Computed values

When gas-phase ligand exchange between TiF4 and Al(CH3)3 to form Ti(CH3)F3 and Al(CH3)2F is calculated with transition-state theory with Eckart tunneling on PBE0-D3(BJ)//ωB97X-D3(BJ) (remark: not checked against measurements; overstated, as the saddle lies below the reactants), the common logarithm of the high-pressure limiting rate coefficient in cm³ molecule⁻¹ s⁻¹ at 100 °C is -9.8, the common logarithm of the high-pressure limiting rate coefficient in cm³ molecule⁻¹ s⁻¹ at 200 °C is -10.4, the common logarithm of the high-pressure limiting rate coefficient in cm³ molecule⁻¹ s⁻¹ at 300 °C is -11.0 and the common logarithm of the high-pressure limiting rate coefficient in cm³ molecule⁻¹ s⁻¹ at 400 °C is -11.4.
We ran transition-state theory with Eckart tunneling on PBE0-D3(BJ)//ωB97X-D3(BJ) on the gas-phase reaction CoCp(CO)2 + Si(OH)(NH2)3 → Co(OSi(NH2)3)(CO)2 + CpH (second reactant: a molecular model of a silanol on nitride; surface modeled: silicon nitride) (remark: not checked against measurements; another of the model's groups binds in the highest saddle, which may lie too low; needs a change of spin, so may be far slower) and found that its log10 of the high-pressure-limit rate constant (cm³ molecule⁻¹ s⁻¹) for the triplet pathway at 100 °C is -25.3, its log10 of the high-pressure-limit rate constant (cm³ molecule⁻¹ s⁻¹) for the triplet pathway at 200 °C is -23.1, its log10 of the high-pressure-limit rate constant (cm³ molecule⁻¹ s⁻¹) for the triplet pathway at 300 °C is -21.7 and its log10 of the high-pressure-limit rate constant (cm³ molecule⁻¹ s⁻¹) for the triplet pathway at 400 °C is -20.6.
We ran transition-state theory with Eckart tunneling on ωB97M-V//ωB97X-D3(BJ) (ωB97X-V for some structures) on the gas-phase protolysis WCl6 + CH3CH(CH3)OH → W(CH3CH(CH3)O)Cl5 + HCl (remark: this method missed its lab check on rates) and found that its common logarithm of the high-pressure limiting rate coefficient in cm³ molecule⁻¹ s⁻¹ at 100 °C is -22.8, its common logarithm of the high-pressure limiting rate coefficient in cm³ molecule⁻¹ s⁻¹ at 200 °C is -21.2, its common logarithm of the high-pressure limiting rate coefficient in cm³ molecule⁻¹ s⁻¹ at 300 °C is -20.0 and its common logarithm of the high-pressure limiting rate coefficient in cm³ molecule⁻¹ s⁻¹ at 400 °C is -19.2.
When the gas-phase oxidative addition MoCp2 + Si2H6 → Mo(SiH3)2Cp2 is calculated with transition-state theory with Eckart tunneling on r²SCAN-D4//ωB97X-D3(BJ) (remark: the same calculation in ωB97M-V missed its lab check on rates; needs a change of spin, so may be far slower; may be far slower at low pressure; a path in another spin may be far faster), the log10 of the high-pressure-limit rate constant (cm³ molecule⁻¹ s⁻¹) for the triplet pathway at 100 °C is -19.9, the log10 of the high-pressure-limit rate constant (cm³ molecule⁻¹ s⁻¹) for the triplet pathway at 200 °C is -18.8, the log10 of the high-pressure-limit rate constant (cm³ molecule⁻¹ s⁻¹) for the triplet pathway at 300 °C is -18.0 and the log10 of the high-pressure-limit rate constant (cm³ molecule⁻¹ s⁻¹) for the triplet pathway at 400 °C is -17.4.
We ran transition-state theory with Eckart tunneling on ωB97M-V//ωB97X-D3(BJ) on the gas-phase protolysis MoCl4 + CH3CH(CH3)OH → Mo(CH3CH(CH3)O)Cl3 + HCl (remark: this method missed its lab check on rates; overstated, as the saddle lies below the reactants) and found that its common logarithm of the high-pressure limiting rate coefficient in cm³ molecule⁻¹ s⁻¹ at 100 °C is -13.4, its common logarithm of the high-pressure limiting rate coefficient in cm³ molecule⁻¹ s⁻¹ at 200 °C is -13.7, its common logarithm of the high-pressure limiting rate coefficient in cm³ molecule⁻¹ s⁻¹ at 300 °C is -13.8 and its common logarithm of the high-pressure limiting rate coefficient in cm³ molecule⁻¹ s⁻¹ at 400 °C is -13.9.
When the gas-phase abstraction Ni(acac)2 + OH → Ni(CH3C(O)CHC(CH2)O)(acac) + H2O (acac: acetylacetonate) is calculated with transition-state theory with Eckart tunneling on ωB97M-V//ωB97X-D3(BJ) (remark: not checked against measurements; a ground state's spin is unsure), the common logarithm of the high-pressure limiting rate coefficient in cm³ molecule⁻¹ s⁻¹ at 100 °C is -13.4, the common logarithm of the high-pressure limiting rate coefficient in cm³ molecule⁻¹ s⁻¹ at 200 °C is -13.5, the common logarithm of the high-pressure limiting rate coefficient in cm³ molecule⁻¹ s⁻¹ at 300 °C is -13.4 and the common logarithm of the high-pressure limiting rate coefficient in cm³ molecule⁻¹ s⁻¹ at 400 °C is -13.4.
When the gas-phase abstraction Ru(PhEt)(chd) + H → Ru(cyclo[CH2CHCHCHCHCH])(PhEt) + H2 (PhEt: ethylbenzene, chd: 1,3-cyclohexadiene) is calculated with transition-state theory with Eckart tunneling on PBE0-D3(BJ)//ωB97X-D3(BJ) (remark: not checked against measurements), the common logarithm of the high-pressure limiting rate coefficient in cm³ molecule⁻¹ s⁻¹ at 100 °C is -11.4, the common logarithm of the high-pressure limiting rate coefficient in cm³ molecule⁻¹ s⁻¹ at 200 °C is -11.3, the common logarithm of the high-pressure limiting rate coefficient in cm³ molecule⁻¹ s⁻¹ at 300 °C is -11.2 and the common logarithm of the high-pressure limiting rate coefficient in cm³ molecule⁻¹ s⁻¹ at 400 °C is -11.1.
When the gas-phase protolysis InCl3 + HI → InCl2I + HCl is calculated with transition-state theory with Eckart tunneling on PBE0-D3(BJ)//ωB97X-D3(BJ) (remark: the same calculation in ωB97M-V missed its lab check on rates; overstated, as the saddle lies below the reactants), the common logarithm of the high-pressure limiting rate coefficient in cm³ molecule⁻¹ s⁻¹ at 100 °C is -9.9, the common logarithm of the high-pressure limiting rate coefficient in cm³ molecule⁻¹ s⁻¹ at 200 °C is -10.3, the common logarithm of the high-pressure limiting rate coefficient in cm³ molecule⁻¹ s⁻¹ at 300 °C is -10.7 and the common logarithm of the high-pressure limiting rate coefficient in cm³ molecule⁻¹ s⁻¹ at 400 °C is -11.0.